formula & space group & system & theory & phonon thermal conductivity in the a direction inside one 100 nm grain [W/mK] & phonon thermal conductivity in the b direction inside one 100 nm grain [W/mK] & single-grain lattice thermal conductivity κ$_l$ (c axis, 100 nm grain) [W/mK] \\
\hline
BaPdPtO$_6$ & P312, no. 149 & at T = 600 K & r²SCAN & 3.1 & 3.1 & 1.2 \\